Al12 Nb2 W1 (Cm) by r2SCAN -> average nearest-neighbor distance at the 10-coordinate W site 2.703 Å